First-principles data

formula; symmetry; case; theory; V/N [Å³/atom]
tetragonal Pb3Sn2SeTe4; I4mm; +2.4% uniaxial strain along [100]; DFT (LDA); 30.9